Calculated properties

Compound; Symmetry; Functional; Result
SrNi2O4; P21/m, monoclinic; r2SCAN+U; "average vibrational frequency of the strontium atoms 142 1/cm; average vibrational frequency of the nickel atoms 301 1/cm; average vibrational frequency of the oxygen atoms 438 1/cm"
LiBr·H2O; Cmcm; DFT (r2SCAN); "average vibrational frequency of the lithium atoms 264 1/cm; average vibrational frequency of the oxygen atoms 389 1/cm; average vibrational frequency of the hydrogen atoms 1651 1/cm; average vibrational frequency of the bromine atoms 85 1/cm"
Sr3Ga4O9; P-1; DFT (r2SCAN); "average vibrational frequency of the strontium atoms 136 1/cm; average vibrational frequency of the gallium atoms 252 1/cm; average vibrational frequency of the oxygen atoms 432 1/cm"
ordered Mg0.5Zn0.5S; Cm, monoclinic; DFT (r2SCAN); "average vibrational frequency of the magnesium atoms 266 1/cm; average vibrational frequency of the zinc atoms 145 1/cm; average vibrational frequency of the sulfur atoms 256 1/cm"
InGaF6; R-3; DFT (r2SCAN); "average vibrational frequency of the indium atoms 184 1/cm; average vibrational frequency of the gallium atoms 261 1/cm; average vibrational frequency of the fluorine atoms 313 1/cm"
Rb3Au3Sb2; R-3m, rhombohedral; r2SCAN+rVV10; "average vibrational frequency of the rubidium atoms 69 1/cm; average vibrational frequency of the gold atoms 60 1/cm; average vibrational frequency of the antimony atoms 118 1/cm"
Ta3S2; Aem2, orthorhombic; DFT (r2SCAN); "average phonon wavenumber 214 1/cm; Debye temperature from the mean phonon frequency 411 K; width of the largest phonon bandgap 31 1/cm; ZPVE 39.9 meV atom⁻¹; specific heat at constant volume at 298 K 0.185 J/(g K)"
WGe2; I4/mmm, tetragonal; DFT (r2SCAN); "average vibrational frequency of the tungsten atoms 140 1/cm; average vibrational frequency of the germanium atoms 192 1/cm"
AgHg2AlTe4; I-42m, tetragonal; r2SCAN+rVV10; "average vibrational frequency of the silver atoms 78 1/cm; average vibrational frequency of the mercury atoms 59 1/cm; average vibrational frequency of the aluminum atoms 275 1/cm; average vibrational frequency of the tellurium atoms 109 1/cm"
double perovskite Mn2CrSbO6; -; r2SCAN+U; "average vibrational frequency of the manganese atoms 184 1/cm; average vibrational frequency of the chromium atoms 306 1/cm; average vibrational frequency of the antimony atoms 244 1/cm; average vibrational frequency of the oxygen atoms 440 1/cm"
NASICON-type KHf2(PO4)3; -; DFT (r2SCAN); "average vibrational frequency of the potassium atoms 104 1/cm; average vibrational frequency of the hafnium atoms 165 1/cm; average vibrational frequency of the phosphorus atoms 663 1/cm; average vibrational frequency of the oxygen atoms 504 1/cm"
Na3AuS2; R-3c; DFT (r2SCAN); "average vibrational frequency of the sodium atoms 156 1/cm; average vibrational frequency of the gold atoms 82 1/cm; average vibrational frequency of the sulfur atoms 214 1/cm"
MgCN2; P63/mmc, hexagonal; DFT (r2SCAN); "average vibrational frequency of the magnesium atoms 291 1/cm; average vibrational frequency of the carbon atoms 890 1/cm; average vibrational frequency of the nitrogen atoms 604 1/cm"
SrMgZnF6; P-31c, trigonal; DFT (r2SCAN); "average vibrational frequency of the strontium atoms 136 1/cm; average vibrational frequency of the magnesium atoms 355 1/cm; average vibrational frequency of the zinc atoms 195 1/cm; average vibrational frequency of the fluorine atoms 278 1/cm"
NaCu2O2; Pnma, orthorhombic; DFT (r2SCAN); "average vibrational frequency of the sodium atoms 220 1/cm; average vibrational frequency of the copper atoms 186 1/cm; average vibrational frequency of the oxygen atoms 434 1/cm"
AgCu3O4; P42/m, tetragonal; DFT (r2SCAN); "average vibrational frequency of the silver atoms 110 1/cm; average vibrational frequency of the copper atoms 230 1/cm; average vibrational frequency of the oxygen atoms 422 1/cm"